DFT results

## β-Ga2O3 (C2/m), Pd on Ga's site, octahedral Ga site, charge +1, no free-carrier scattering, 1e20 defects/cm³, averaged over directions
HSE06 (partly with r2SCAN force constants) + T-matrix and Boltzmann transport results
remark: the same calculation in r2SCAN missed its lab check on dopants that give free carriers; the defect's scattering is probably a little low
lattice thermal conductivity κ$_{L}$ at room temperature for a boundary mean free path of 20 nm: 5.39 W m⁻¹ K⁻¹
lattice thermal conductivity κ$_{L}$ at room temperature for a boundary mean free path of 100 nm: 8.58 W m⁻¹ K⁻¹
lattice thermal conductivity κ$_{L}$ at room temperature for a boundary mean free path of 1000 nm: 12.8 W m⁻¹ K⁻¹

## 4H-SiC (P6$_{3}$mc), Ru atom occupying a Si lattice site, polytype 4H, site Si_h, q = +1, unpaired electrons: 1, N$_{def}$ = 1E20 cm^-3, carrier scattering excluded, direction-averaged
r2SCAN + T-matrix and Boltzmann transport results
remark: this method missed its lab check on dopants that give free carriers; the defect's scattering is probably a little low; leaves out scattering by the defect's spin or reorientation; rough, as its electronic state depends on the k-points; sensitive to a small gap between the defect's levels
lattice thermal conductivity κ$_{L}$ at room temperature for a boundary mean free path of 20 nm: 24.8 W m⁻¹ K⁻¹
lattice thermal conductivity κ$_{L}$ at room temperature for a boundary mean free path of 100 nm: 51.3 W m⁻¹ K⁻¹
lattice thermal conductivity κ$_{L}$ at room temperature for a boundary mean free path of 1000 nm: 83.0 W m⁻¹ K⁻¹

## rhombohedral GaInZnO$_{4}$ (R3m), Mn atom occupying an In lattice site, orientationally averaged, ordered configuration, 1×10²⁰ cm⁻³ defects in the +1 charge state with 3 unpaired electrons each, without scattering by free carriers
r2SCAN + T-matrix and Boltzmann transport results
remark: this method missed its lab check on dopants that give free carriers; the defect's scattering is probably a little low; leaves out scattering by the defect's spin or reorientation; the change in the bonds probably reaches beyond the atoms calculated; the real, disordered material conducts heat much less well
κ$_{lat}$ at room temperature with the defect modeled as a pure force-constant perturbation: 22.2 W m⁻¹ K⁻¹

## cubic InAs (F$\bar{4}$3m), W atom occupying an In lattice site, q = +1, 2S = 2, no scattering by free electrons or holes
PBEsol (partly with r2SCAN force constants) + T-matrix and Boltzmann transport results
remark: the same calculation in r2SCAN missed its lab check on dopants that give free carriers; the defect's scattering is probably a little low; leaves out scattering by the defect's spin or reorientation; the host's gap nearly or wholly closes in this functional
phonon thermal conductivity at room temperature and a defect density of 1 × 10¹⁷ cm⁻³: 20.8 W m⁻¹ K⁻¹
lattice thermal conductivity κ$_{L}$ (300 K, 1e18 defects/cm³): 20.7 W m⁻¹ K⁻¹
phonon contribution to the thermal conductivity at room temperature with 1 × 10¹⁹ defects per cm³: 19.6 W m⁻¹ K⁻¹
κ$_{L}$ at room temperature with 1 × 10²⁰ defects/cm³: 14.1 W m⁻¹ K⁻¹
k$_{L}$ (300 K, defect conc. 1e21 cm⁻³): 6.83 W m⁻¹ K⁻¹